DFT results

| Formula | Space group | Case | Functional | Result |
|---|---|---|---|---|
| LiGaSe2 | Ibam | - | PET-OMat-S+D3(BJ) (machine-learned potential) | lowest optical phonon at the zone centre (negative if imaginary) 84.57 cm⁻¹ |
| tetragonal Be₂CuGaTe₄ | #121 | - | DFT (PBEsol) | lowest optical phonon at the zone centre (negative if imaginary) 73.25 cm⁻¹; mean electronic relative permittivity 9.911; long-wavelength refractive index (mean over directions) 3.148 |
| tetragonal MgAu₂SiSe₄ | #121 | - | r2SCAN meta-GGA | lowest optical phonon at the zone centre (negative if imaginary) -40.02 cm⁻¹ |
| orthorhombic MgIr₂N₆ | #65 | - | MACE-MPA-0 (machine-learned potential) | lowest optical phonon at the zone centre (negative if imaginary) -135.3 cm⁻¹ |
| orthorhombic TaWCo₃Al₃ | #25 | - | MACE-MPA-0 (machine-learned potential) | lowest optical phonon at the zone centre (negative if imaginary) -26.71 cm⁻¹ |
| tetragonal CuY₂PSe₂ | #119 | - | SevenNet-0 (machine-learned potential) | lowest optical phonon at the zone centre (negative if imaginary) 31.85 cm⁻¹ |
| triclinic C₃S₈ | #2 | at 4.5 GPa | r2SCAN+D3(BJ) | lowest optical phonon at the zone centre (negative if imaginary) 57.96 cm⁻¹ |
| Sc4Pd3 | R-3m | - | DFT (PBEsol) | lowest optical phonon at the zone centre (negative if imaginary) 83.46 cm⁻¹ |
| tetragonal Cs₂MgGeS₄ | #121 | - | BLYP+D3 | lowest optical phonon at the zone centre (negative if imaginary) 28.31 cm⁻¹ |
| orthorhombic Sr₂CdBi₂ | #36 | - | r2SCAN meta-GGA | lowest optical phonon at the zone centre (negative if imaginary) 41.64 cm⁻¹ |
| CFN | I4mm | - | rVV10 | lowest optical phonon at the zone centre (negative if imaginary) 135.7 cm⁻¹ |
| tetragonal FeRh₂In | #123 | - | PET-OMat-S (machine-learned potential) | lowest optical phonon at the zone centre (negative if imaginary) 124.5 cm⁻¹ |
| orthorhombic V₃Ga₃Al₂ | #47 | - | DFT (PBEsol) | lowest optical phonon at the zone centre (negative if imaginary) 117.8 cm⁻¹ |
| ordered BiOCl₀.₅Br₀.₅ | - | 2D sheet | DFT (PBEsol) | lowest optical phonon at the zone centre (negative if imaginary) 67.74 cm⁻¹ |
| monoclinic ordered Nb₀.₅Ta₀.₅S₁.₇₅Te₀.₂₅ | #6 | - | rVV10 | lowest optical phonon at the zone centre (negative if imaginary) 17.13 cm⁻¹ |
| C12H8AgN5O3 | C2 | - | rVV10 | lowest optical phonon at the zone centre (negative if imaginary) 17.70 cm⁻¹ |